[HSE06] FrLiWO4 [I-4, #82], Li-site Ni, 1 of 4 replaced: calculated widest gap near the Fermi level = 2.407 eV, calculated gap between filled and empty levels = 2.407 eV, net spin moment of the cell = 1 μB, largest spin moment on one atom = 0.960 μB
[HSE06+D3(BJ)] ordered Hf0.5Zr0.5S0.5Se1.5 [P2/m, #10], Se-site Cl (site 2 of 3), 1 of 12 replaced: calculated widest gap near the Fermi level = 1.020 eV, calculated gap between filled and empty levels = 0.000 eV
[r²SCAN+D3(BJ)] In5GaSe6 [P3m1, #156], neutral Ga-on-In antisite (site 4 of 5), periodic cell with 36 atoms: calculated widest gap near the Fermi level = 0.759 eV, calculated gap between filled and empty levels = 0.759 eV
[evGW@r²SCAN] AgAl3As2Te2 [P-4m2, #115]: calculated widest gap near the Fermi level = 1.571 eV, calculated gap between filled and empty levels = 1.571 eV